Q: What does DFT (r2SCAN) give for LaNa2BiS4 (P-1) (-3% uniaxial strain along [001], other dimensions held)?
A: The hole mass (harmonic mean over directions) is 1.016 m_e, the energy relative to the unstrained cell is 6.126 meV/atom and the uniaxial stress, positive in tension is -2.757 GPa.

Task: estimate the PBEsol+DMFT result for orthorhombic Ag2TiS3 (Cmc21) (cell parameters taken from Ag2GeS3).
Answer: calculated band gap 0.68 eV

Q: What does r2SCAN+SOC give for orthorhombic Sc2Ti2BiSb (Cmcm) (remark: doubtful: it includes the strain energy of another functional's geometry)?
A: The energy relative to the I4mm order is 3.195 meV/atom.

Q: What does DFT (r2SCAN) give for cubic PtSbS (P213) (external pressure of 6 GPa)?
A: The reflectance at 589 nm is 33.87 % and the extinction coefficient at 193 nm is 2.142.

Task: estimate the DFT (r2SCAN) result for trigonal Hf10Al6N (P-31m).
Answer: volume 18.7 Å³ per atom

Q: What does PET-MAD-S 1.6 (machine-learned potential) give for cubic Hf3Ru (Pm-3n)?
A: The formation energy is -0.18 eV per atom.

Q: What does SOGGA give for triclinic Cs2KPb2Cl8 (P-1) (remark: doubtful: the average over energy may be far from the value at the Fermi level itself, and can even change the other way)?
A: The density of states within about 0.4 eV of the Fermi level is 0.297 states/eV per atom.

Task: estimate the r2SCAN+D3(BJ) result for SeS2 (Pa-3).
Answer: density of states within about 0.4 eV of the Fermi level 0.327 states/eV per atom and energy relative to the R-3m structure 235.6 meV/atom

Task: estimate the DFT (PBEsol) result for orthorhombic Rb2SiSb2 (Ibam).
Answer: calculated smallest direct gap 0.742 eV

Task: estimate the hybrid DFT (HSE06) result for orthorhombic TiV2CrN4 (Imma) (ordered Imma structure with 62% unlike-atom pairs) (remark: doubtful).
Answer: net magnetic moment 0.07 μB per atom

Task: estimate the DFT (PBEsol) result for monoclinic IrHgTe4 (P2/m).
Answer: volume 26.5 Å³ per atom

Task: estimate the DFT (PBEsol) result for rhombohedral Be2Mg3Se2Te3 (R3m) (+1% (0001) biaxial strain).
Answer: mean electron effective mass 0.22 electron masses